Computed values

At the r2SCAN level, the (100) surface of FeCuSb (P4/nmm) (ending in half a plane of FeCuSb over FeCuSb) shows an out-of-plane displacement of outer iron atoms (positive away from the slab centre) of -0.40 Å, an out-of-plane displacement of outer copper atoms (positive away from the slab centre) of -1.68 Å and an out-of-plane displacement of outer antimony atoms (positive away from the slab centre) of 0.09 Å.
According to r²SCAN+rVV10, a La$_3$P$_2$Te(10-10) slab (P-3m1) (outermost layer half a plane of LaTe, subsurface LaP) has an out-of-plane displacement of outer tellurium atoms (positive away from the slab centre) of 0.16 Å and an out-of-plane displacement of outer lanthanum atoms (positive away from the slab centre) of -0.31 Å.
According to r2SCAN, a BaMgGe(100) slab (P4/nmm) (outermost layer BaMgGe, subsurface BaMgGe) has an out-of-plane displacement of outer barium atoms (positive away from the slab centre) of 0.05 Å, an out-of-plane displacement of outer magnesium atoms (positive away from the slab centre) of -0.08 Å and an out-of-plane displacement of outer germanium atoms (positive away from the slab centre) of -0.26 Å.
At the r2SCAN level, a Ta$_2$Co(211) slab (I4/mcm) (outermost layer Co, subsurface Ta) shows an out-of-plane displacement of outer cobalt atoms (positive away from the slab centre) of -0.05 Å.